{"compound": "TaPt6GeSi", "space_group": "P-6", "method": "WC", "remark": "doubtful: it includes the strain energy of another functional's geometry", "enthalpy of mixing ΔH_mix from the P-6 end members Pt6Ge2Si and Pt6Ta2Si [meV/atom]": 45.24}